DFT results

Q: What does r2SCAN+rVV10 give for a Si atom (in C2H5OSi; bonded to O, and to 3 O of the surface) of the adsorbed product of the step O-H* + (O)2Si(OEt)2* → (O)3Si(OEt)* + EtOH (earlier: Si(OEt)4 binds at O-H and loses OEt as EtOH, then the grafted group loses OEt as EtOH to another O-H) on SiO2 (amorphous, 4.1 surface OH per nm²) (adsorption density 0.69 nm⁻²) (remark: one small patch, and a learned potential made the glass; the surface is metastable, as it has a lower form; the product may have lower forms)?
A: The bond length Si-O is 1.60 Å, the shortest bond length Si-O (to the surface) is 1.64 Å, the longest bond length Si-O (to the surface) is 1.67 Å and the height above the adsorbate-free surface's top heavy atom is -0.3 Å.